Relaxed structures from a DFT study of these cases:
- the reaction Ni(HCOO)* + HCOOH(g) → Ni(HCOO)2* + 0.5 H2(g) at the added Ni atom (originally bonded to 3 Ni) on Ni(111) with an adatom
- the reaction Ni(HCOO)2* → Ni(HCOO)2(g) at the added Ni atom (originally bonded to 3 Ni) on Ni(111) with an adatom
- the reaction Ni* + 2 HCOOH(g) → Ni(HCOO)2(g) + H2(g) at the added Ni atom (originally bonded to 3 Ni) on Ni(111) with an adatom
- the etch reaction Ni(s) + 2 HCOOH(g) → Ni(HCOO)2(g) + H2(g) of bulk Ni (Fm-3m)
- the added Ni atom (originally bonded to 3 Ni) carrying 1 HCOO on Ni(111) with an adatom
- the added Ni atom (originally bonded to 3 Ni) carrying 2 HCOO on Ni(111) with an adatom

They can include metastable forms and reference structures, such as a clean host or a free molecule. Learned potentials proposed many of the starting structures, and made any amorphous part.

A slab (C2H2Ni76O4, net moment 57.5 μB), relaxed in r2SCAN+rVV10 with the first 25 atoms held:
84
Lattice="12.2514 0 0 6.1257 10.61 0 0 0 25" pbc="T T F"
Ni 1.225 0.707 6
Ni 3.675 0.707 6
Ni 6.126 0.707 6
Ni 8.576 0.707 6
Ni 11.026 0.707 6
Ni 2.45 2.829 6
Ni 4.901 2.829 6
Ni 7.351 2.829 6
Ni 9.801 2.829 6
Ni 12.251 2.829 6
Ni 3.675 4.951 6
Ni 6.126 4.951 6
Ni 8.576 4.951 6
Ni 11.026 4.951 6
Ni 13.477 4.951 6
Ni 4.901 7.073 6
Ni 7.351 7.073 6
Ni 9.801 7.073 6
Ni 12.251 7.073 6
Ni 14.702 7.073 6
Ni 6.126 9.195 6
Ni 8.576 9.195 6
Ni 11.026 9.195 6
Ni 13.477 9.195 6
Ni 15.927 9.195 6
Ni 2.45 1.409 7.977
Ni 4.901 1.42 7.98
Ni 7.353 1.423 7.982
Ni 9.8 1.422 7.983
Ni 12.25 1.412 7.985
Ni 3.677 3.538 7.971
Ni 6.133 3.543 7.979
Ni 11.007 3.549 7.999
Ni 13.474 3.536 7.972
Ni 8.584 3.559 8.016
Ni 9.811 5.637 7.976
Ni 4.894 5.651 7.952
Ni 7.343 5.654 7.952
Ni 12.25 5.66 7.976
Ni 14.702 5.657 7.973
Ni 6.148 7.792 8.009
Ni 8.584 7.796 7.999
Ni 11.006 7.792 8.002
Ni 13.475 7.781 7.973
Ni 15.932 7.779 7.976
Ni 7.353 9.872 8.005
Ni 9.802 9.89 7.991
Ni 12.249 9.906 7.97
Ni 14.703 9.905 7.973
Ni 17.158 9.901 7.978
Ni 8.595 6.343 9.841
Ni 2.447 0.028 9.941
Ni 4.922 0.028 9.946
Ni 12.277 4.246 9.949
Ni 6.066 6.362 9.903
Ni 11.049 6.369 9.934
Ni 13.485 6.372 9.949
Ni 15.923 6.367 9.945
Ni 12.283 8.499 9.949
Ni 7.356 0.004 9.954
Ni 9.798 0.001 9.952
Ni 3.675 2.132 9.954
Ni 6.13 2.14 9.958
Ni 8.564 2.119 9.955
Ni 11.034 2.106 9.953
Ni 13.478 2.127 9.954
Ni 2.452 4.246 9.955
Ni 4.888 4.242 9.959
Ni 7.322 4.267 9.991
Ni 14.703 8.494 9.957
Ni 17.13 8.496 9.962
Ni 18.372 10.608 9.963
Ni 9.796 4.25 10.131
Ni 7.346 8.453 10.14
Ni 9.821 8.515 10.075
Ni 7.465 6.017 11.743
O 9.767 8.616 12.038
O 10.022 4.05 12.052
O 7.574 8.121 12.144
C 8.722 8.348 12.662
C 9.449 4.494 13.078
O 8.479 5.293 13.161
H 8.781 8.289 13.757
H 9.854 4.141 14.038

A slab (C2H2Ni76O4, net moment 57.6 μB), relaxed in r2SCAN+rVV10 with the first 25 atoms held:
84
Lattice="12.2514 0 0 6.1257 10.61 0 0 0 25" pbc="T T F"
Ni 1.225 0.707 6
Ni 3.675 0.707 6
Ni 6.126 0.707 6
Ni 8.576 0.707 6
Ni 11.026 0.707 6
Ni 2.45 2.829 6
Ni 4.901 2.829 6
Ni 7.351 2.829 6
Ni 9.801 2.829 6
Ni 12.251 2.829 6
Ni 3.675 4.951 6
Ni 6.126 4.951 6
Ni 8.576 4.951 6
Ni 11.026 4.951 6
Ni 13.477 4.951 6
Ni 4.901 7.073 6
Ni 7.351 7.073 6
Ni 9.801 7.073 6
Ni 12.251 7.073 6
Ni 14.702 7.073 6
Ni 6.126 9.195 6
Ni 8.576 9.195 6
Ni 11.026 9.195 6
Ni 13.477 9.195 6
Ni 15.927 9.195 6
Ni 2.45 1.414 7.964
Ni 4.903 1.415 7.98
Ni 7.369 1.434 7.997
Ni 9.792 1.429 7.987
Ni 12.251 1.415 7.978
Ni 3.677 3.538 7.98
Ni 6.129 3.538 7.966
Ni 8.578 3.521 8.002
Ni 11.024 3.54 7.962
Ni 13.475 3.537 7.975
Ni 4.926 5.664 7.997
Ni 7.339 5.668 8.003
Ni 9.797 5.656 7.982
Ni 12.247 5.659 7.973
Ni 14.706 5.659 7.982
Ni 6.134 7.764 7.987
Ni 8.578 7.777 7.963
Ni 11.024 7.777 7.973
Ni 13.476 7.78 7.975
Ni 15.933 7.78 7.977
Ni 7.352 9.901 7.978
Ni 9.801 9.901 7.975
Ni 12.254 9.906 7.982
Ni 14.705 9.908 7.977
Ni 17.15 9.901 7.996
Ni 6.105 2.122 9.945
Ni 11.056 2.136 9.934
Ni 4.891 4.224 9.945
Ni 7.332 4.232 9.93
Ni 12.253 4.248 9.948
Ni 15.905 6.359 9.945
Ni 7.377 8.505 9.934
Ni 9.805 8.487 9.948
Ni 14.695 8.483 9.945
Ni 13.461 10.594 9.944
Ni 0.013 0.007 9.955
Ni 2.456 0.007 9.955
Ni 1.235 2.123 9.955
Ni 3.667 2.116 9.958
Ni 14.697 4.241 9.957
Ni 9.82 4.26 9.951
Ni 8.6 6.374 9.951
Ni 11.034 6.37 9.97
Ni 13.471 6.366 9.959
Ni 12.249 8.483 9.959
Ni 17.152 8.496 9.964
Ni 11.022 10.607 9.957
Ni 15.935 10.604 9.964
Ni 8.584 2.132 10.101
Ni 6.137 6.366 10.102
Ni 8.408 4.855 11.823
O 8.826 1.574 11.938
O 5.77 6.848 11.939
C 8.941 2.267 12.991
C 6.424 6.596 12.994
O 8.809 3.501 13.123
O 7.427 5.866 13.126
H 9.185 1.7 13.902
H 6.05 7.086 13.905

A slab (C2H2Ni76O4, net moment 58.7 μB), relaxed in r2SCAN+rVV10 with the first 25 atoms held:
84
Lattice="12.2514 0 0 6.1257 10.61 0 0 0 25" pbc="T T F"
Ni 1.225 0.707 6
Ni 3.675 0.707 6
Ni 6.126 0.707 6
Ni 8.576 0.707 6
Ni 11.026 0.707 6
Ni 2.45 2.829 6
Ni 4.901 2.829 6
Ni 7.351 2.829 6
Ni 9.801 2.829 6
Ni 12.251 2.829 6
Ni 3.675 4.951 6
Ni 6.126 4.951 6
Ni 8.576 4.951 6
Ni 11.026 4.951 6
Ni 13.477 4.951 6
Ni 4.901 7.073 6
Ni 7.351 7.073 6
Ni 9.801 7.073 6
Ni 12.251 7.073 6
Ni 14.702 7.073 6
Ni 6.126 9.195 6
Ni 8.576 9.195 6
Ni 11.026 9.195 6
Ni 13.477 9.195 6
Ni 15.927 9.195 6
Ni 2.45 1.391 8.006
Ni 4.904 1.412 7.977
Ni 7.37 1.426 8.012
Ni 9.792 1.422 7.988
Ni 12.25 1.419 7.981
Ni 3.672 3.529 7.967
Ni 6.122 3.538 7.972
Ni 8.583 3.548 7.986
Ni 13.477 3.533 7.979
Ni 11.015 3.555 7.991
Ni 9.806 5.64 7.996
Ni 4.894 5.656 7.969
Ni 7.343 5.663 7.961
Ni 12.257 5.661 7.966
Ni 14.7 5.655 7.975
Ni 6.126 7.785 7.97
Ni 8.59 7.783 7.977
Ni 11.007 7.786 8.005
Ni 13.473 7.781 7.976
Ni 15.924 7.78 7.972
Ni 7.361 9.911 7.982
Ni 9.804 9.887 7.984
Ni 12.254 9.904 7.975
Ni 14.702 9.904 7.972
Ni 17.152 9.906 7.976
Ni 4.941 0.017 9.93
Ni 11.062 2.11 9.933
Ni 7.295 4.265 9.926
Ni 6.097 6.367 9.947
Ni 8.518 6.365 9.91
Ni 11.085 6.367 9.946
Ni 7.301 8.474 9.927
Ni 1.232 2.125 9.965
Ni 3.681 2.134 9.951
Ni 6.117 2.131 9.957
Ni 8.577 2.133 10.023
Ni 2.456 4.243 9.957
Ni 4.883 4.246 9.956
Ni 12.28 4.251 9.955
Ni 13.491 6.368 9.951
Ni 15.921 6.367 9.955
Ni 12.278 8.49 9.958
Ni 14.706 8.49 9.957
Ni 17.136 8.488 9.955
Ni 8.582 10.605 10.021
Ni 13.488 10.608 9.965
Ni 15.93 10.598 9.951
Ni 18.368 10.608 9.955
Ni 9.798 4.28 10.085
Ni 9.804 8.46 10.082
O 9.346 3.248 11.714
O 9.309 9.462 11.72
Ni 9.718 6.355 11.834
C 9.209 3.768 12.873
C 9.169 8.935 12.874
O 9.393 4.964 13.158
O 9.361 7.739 13.154
H 8.908 3.082 13.674
H 8.857 9.614 13.678

A slab (C2H2Ni76O4, net moment 58.7 μB), relaxed in r2SCAN+rVV10 with the first 25 atoms held:
84
Lattice="12.2514 0 0 6.1257 10.61 0 0 0 25" pbc="T T F"
Ni 1.225 0.707 6
Ni 3.675 0.707 6
Ni 6.126 0.707 6
Ni 8.576 0.707 6
Ni 11.026 0.707 6
Ni 2.45 2.829 6
Ni 4.901 2.829 6
Ni 7.351 2.829 6
Ni 9.801 2.829 6
Ni 12.251 2.829 6
Ni 3.675 4.951 6
Ni 6.126 4.951 6
Ni 8.576 4.951 6
Ni 11.026 4.951 6
Ni 13.477 4.951 6
Ni 4.901 7.073 6
Ni 7.351 7.073 6
Ni 9.801 7.073 6
Ni 12.251 7.073 6
Ni 14.702 7.073 6
Ni 6.126 9.195 6
Ni 8.576 9.195 6
Ni 11.026 9.195 6
Ni 13.477 9.195 6
Ni 15.927 9.195 6
Ni 2.453 1.408 7.97
Ni 4.9 1.413 7.978
Ni 7.368 1.433 8.006
Ni 9.784 1.434 8.009
Ni 12.251 1.415 7.975
Ni 3.675 3.534 7.972
Ni 6.118 3.536 7.96
Ni 8.576 3.515 7.995
Ni 11.035 3.536 7.961
Ni 13.481 3.534 7.967
Ni 4.902 5.66 7.974
Ni 7.365 5.668 7.993
Ni 9.787 5.668 7.983
Ni 12.25 5.662 7.974
Ni 14.703 5.657 7.971
Ni 6.128 7.782 7.973
Ni 8.586 7.773 8.008
Ni 11.009 7.792 7.992
Ni 13.475 7.782 7.976
Ni 15.927 7.782 7.969
Ni 7.352 9.901 7.974
Ni 9.801 9.878 8.006
Ni 12.252 9.907 7.983
Ni 14.701 9.909 7.979
Ni 17.147 9.909 7.982
Ni 2.439 0.016 9.947
Ni 11.063 2.126 9.95
Ni 4.883 4.246 9.949
Ni 7.281 4.233 9.914
Ni 9.868 4.234 9.903
Ni 12.276 4.24 9.947
Ni 6.094 6.372 9.95
Ni 11.065 6.352 9.931
Ni 7.318 8.506 9.934
Ni 4.906 0.015 9.953
Ni 12.25 0.005 9.954
Ni 1.234 2.124 9.957
Ni 3.666 2.124 9.956
Ni 6.093 2.129 9.955
Ni 2.452 4.245 9.953
Ni 13.488 6.365 9.954
Ni 15.918 6.369 9.955
Ni 12.271 8.488 9.951
Ni 14.706 8.482 9.954
Ni 17.143 8.488 9.958
Ni 13.469 10.602 9.95
Ni 15.935 10.602 9.954
Ni 8.562 6.357 10.075
Ni 9.805 8.488 10.092
Ni 8.577 2.149 10.183
Ni 8.596 4.469 11.771
O 8.599 1.479 12.034
O 8.617 6.436 12.102
O 9.805 8.33 12.075
C 9.292 7.366 12.666
C 8.633 2.105 13.125
O 8.644 3.354 13.292
H 9.404 7.295 13.755
H 8.655 1.493 14.037
